Simulation summary

Within r2SCAN, Cu5P [Cmmm] is found to have an imaginary part of the interband dielectric function at 3 eV of 11 and an imaginary part of the interband dielectric function at 5 eV of 6.8.
Within r2SCAN, Ca3ZnGa2 [P4/mmm] is found to have an imaginary part of the interband dielectric function at 3 eV of 7.6 and an imaginary part of the interband dielectric function at 5 eV of 4.6.
Within r2SCAN, Ti3Ta2MoB4 [Amm2] is found to have an imaginary part of the interband dielectric function at 3 eV of 16 and an imaginary part of the interband dielectric function at 5 eV of 12.
CaCu4Ga6 [P-6m2] was studied in r2SCAN, where its imaginary part of the interband dielectric function at 3 eV equals 13 and its imaginary part of the interband dielectric function at 5 eV equals 5.9.